Mg2 S1 Se2 Zn1 [I-4m2] / PBEsol / theoretical VBM–CBM gap: 1.92 eV